r2SCAN predicts that Rh3PdZn4 (space group P4/mmm, no. 123) has a density of states at the Fermi level of 0.37 per eV per atom.
r2SCAN predicts that ordered Ba0.5Ca0.5Zn (space group Amm2, no. 38) has a mean atoms-in-molecules (AIM) charge on Ba of 1.03 e, a mean atoms-in-molecules (AIM) charge on Ca of 1.25 e and a mean atoms-in-molecules (AIM) charge on Zn of -1.14 e.
r2SCAN predicts that Sc4Zr5 (space group I4/mmm, no. 139) has an absorption cross section per particle volume (C_abs/V) for a small sphere immersed in water, 400 to 700 nm of 18 μm²/μm³ and an absorption cross section per particle volume (C_abs/V) for a small sphere immersed in water, 700 to 1350 nm of 5.2 μm²/μm³.
r2SCAN gives SrNdH5 (space group I41md, no. 109) (remark: 4f levels left out) an E_hull of 13 meV/atom and a mass density of 4.51 g cm⁻³.
r2SCAN predicts that CaCo4Ge6 (space group I-42m, no. 121) has a magnitude of the Co quadrupole coupling constant of 37.7 MHz and a highest NQR transition frequency for Co of 7.64 MHz.
r2SCAN predicts that CaHf4S8 (space group R-3m) has a formation energy per atom of -1.90 eV atom⁻¹.
r2SCAN+U+rVV10 predicts that Mn(H2PO4)2·4H2O (space group P-1, no. 2) has a formation energy per atom of -1.55 eV atom⁻¹.
r2SCAN predicts that Y2RuPt3Al4 (space group P-4m2, no. 115) has a n(Al 3p) per atom summed over filled states of 2.2 and an EF-referenced center of mass of the occupied Al 3p partial DOS of -3.40 eV.
r2SCAN+rVV10 gives La4GeP2S (space group P2/m, no. 10) an absorption cross section per particle volume (C_abs/V) for a small sphere immersed in water, 400 to 700 nm of 14 μm²/μm³ and an absorption cross section per particle volume (C_abs/V) for a small sphere immersed in water, 700 to 1350 nm of 8.4 μm²/μm³.
r2SCAN gives LaPtAuGa2 (space group P4/nmm) a Pt–Ga nearest-neighbor distance of 2.53 angstrom, an Au–Ga nearest-neighbor distance of 2.55 angstrom and a La–Au nearest-neighbor distance of 3.35 angstrom.
r2SCAN gives Y2Ru3Zn (space group R-3m, no. 166) a saturation magnetization of 0.19 T and a degree of spin polarisation at the Fermi energy of -1 %.
r2SCAN predicts that TiFe5Co6 (space group Cmmm, no. 65) has a magnetic moment of 2.07 μB per atom.